Calculated properties

1. ordered CaAs1.75P0.25 in Cm: r²SCAN+rVV10 (remark: doubtful: it includes the strain energy of another functional's geometry) formation energy referenced to the P21/m phases of CaAs2 and CaP2 6.270 meV per atom
2. Ca4AsP7 in Cm: DFT (r2SCAN) (remark: doubtful: the cell and its end members may not have kept one structure) formation energy referenced to the P21/m phases of CaAs2 and CaP2 1.453 meV per atom